DFT results

In the lab, SiC (4-layer polytype, P63mc) shows a density of 3.2 g/cm³ (ceramic, sintered, mixed 4H/6H, powder with 1.69 wt% O). PBE gives rock-salt silicon carbide in Fm-3m, No. 225 a density of 3.983 g/cm³, a mean distance to the closest neighbouring atom of 2.029 Å, an a-axis length of 4.059 Å and a shortest interatomic distance involving Si of 2.029 Å.
rev-vdW-DF2 predicts that W2SbP2 in P63/mmc, No. 194 has a density of 10.89 g/cm³, a mean distance to the closest neighbouring atom of 2.517 Å, an a-axis length of 3.201 Å, a length of lattice vector c of 18.96 Å and a mean W-site bond distance (CN = 3) of 2.442 Å.